Compound	Space group	System	Theory	Remark	Result
rutile titanium dioxide	P42/mnm	Ne_i	DFT (r2SCAN)	-	E_bind (single Ne interstitial) -3.56 eV; volume occupied by a single inserted Ne atom 16.3 Å^3; net cell magnetic moment change ΔM for one added Ne atom 0.00 Bohr magnetons
cobalt germanide (Co7Ge)	Pmm2	Ne_i	DFT (r2SCAN)	with the framework broken	E_bind (single Ne interstitial) -7.23 eV